Computed values

* 2H-AlN, Ge on the Al site (GeAl), charge 0, spin 1/2, about Cs symmetry, nucleus: N with 3 Al at 1.86 to 1.90 Å and 1 Ge at 1.99 Å, 1.99 Å from the atom with the most spin, mean of 2 alike: DFT-HSE06 (remark: this charge is never the stable one) ¹⁴N isotropic hyperfine coupling constant 80.4 MHz, ¹⁴N anisotropic hyperfine constant b (A∥ = a + 2b) 6.71 MHz, ¹⁴N quadrupole coupling constant e²qQ/h 1.43 MHz, asymmetry parameter η 0.16, N↑ − N↓ in the atom's Voronoi cell 0.153 electrons, s contribution to the site's PAW-sphere spin magnetisation 0.026 electrons
* BN (F-43m), vacancy of N, charge 0, spin 1/2, about D2d symmetry, nucleus: N with 4 B at 1.56 to 1.60 Å, 1.6 Å from the atom with the most spin, mean of 4 alike: DFT-HSE06 ¹⁴N isotropic hyperfine coupling constant -1.59 MHz, ¹⁴N anisotropic hyperfine constant b (A∥ = a + 2b) 0.30 MHz, ¹⁴N quadrupole coupling constant e²qQ/h 0.50 MHz, asymmetry parameter η 0.41, N↑ − N↓ in the atom's Voronoi cell -0.001 electrons